Calculated properties

crystal; space group; functional; remark; top zone-centre optical mode [cm^-1]
NiGeO2; P1; r2SCAN+U; without LO-TO splitting; 763